First-principles data

Within r2SCAN meta-GGA, MnCu$_4$Al$_5$ (P4/mmm) ((100) plane strained biaxially by -1.5%) is found to have a spin polarization ratio near the Fermi energy of -10.28 % and a largest on-site spin moment of 2.515 μB.
Within MS-B86bl, Co$_2$AgNi$_5$ (P2) is found to have a near-Fermi-level density of states (DOS, window half-width ≈ 0.2 eV) of 0.840 states/eV per atom, a spin polarization ratio near the Fermi energy of -65.38 % and a largest on-site spin moment of 1.927 μB.